RuCuAl4 in P4/mmm, -0.75% biaxial strain in the (110) plane
functional: PBEsol
calculated E_gap: 0.00 eV

AlGaAsP in Pmm2, no. 25, P = 1.5 GPa
functional: GW (G₀W₀@PBE)
remark: doubtful: the result may have an error that comes from the set-up or the analysis
calculated E_gap: 1.78 eV